Computed values

We ran LDA+U on C_{N} in dichlorobis(hydrazine)manganese(II) in No. 12 (1 out of 12) and found that its computed energy separation between the highest filled and lowest empty states is 1.343 eV.
We ran HSE06 on Mg_{Zn} (9-fold site) in Ba₂Zn₂Al in No. 12 (1 out of 12) (remark: doubtful: it relaxed to a cell whose proportions differ from the given one's by over 8%) and found that its energy of substitution is 0.3 eV.
We ran GGA-PBEsol on BaSrSi in No. 216 (remark: doubtful: the gap is so narrow that the bands may be crossed or inverted) and found that its computed band gap is 0.1 eV.
When Zn_{Al} in Ti₃Cu₄Al in No. 25 (1 out of 4) is calculated with r²SCAN, the energy of substitution is 0.8 eV.